Formula; System; Theory; Remark; Arrhenius activation energy of molecular desorption (250 °C) [eV]; Log10 of the rate constant of molecular desorption in s⁻¹ (150 °C); Log10 of the rate constant of molecular desorption in s⁻¹ (250 °C); Log10 of the rate constant of molecular desorption in s⁻¹ (350 °C); Log10 of the rate constant of molecular desorption in s⁻¹ (450 °C)
amorphous SiO2 film surface with an areal OH density of 4.1/nm²; benzotriazole adsorbed, 1.45 nm² cell; transition-state theory on ωB97M-V//r²SCAN+rVV10; "not checked against measurements; one patch of a glass that a learned potential made; the slab has a lower form"; 1.33; 2.9; 5.9; 8.0; 9.4